Simulation summary

PBEsol ΔSCF on r²SCAN geometries run on monoclinic HfO2 in P21/c, Si on Hf's site next to Y on Hf's site, charge -1, atom: Si with 4 O at 1.64 to 1.71 Å, part of the defect (remark: such values missed their lab check; the frozen core may make Si's shifts 10 to 20% too large) finished: Si 2p core-level shift with respect to Si_Hf in the 0 charge state = -0.30 eV
r²SCAN ΔSCF on HSE06 geometries run on nitrided SiO2/Si(001), Si atom (bonded to 4 O at 1.61 to 1.63 Å; bonded to the added O; 5.7 Å into the amorphous SiO2 from the other interface) at a Si dangling bond (backed by three O) with added OH (charge 0; 5.4 Å into the amorphous SiO2 from the interface) in a stack (remark: atoms' shifts narrowly missed their lab check; one small model of the interface; the frozen core made Si's shifts 12% too large in test molecules) finished: Si 2p chemical shift relative to the same atom in the absence of the defect = 0.44 eV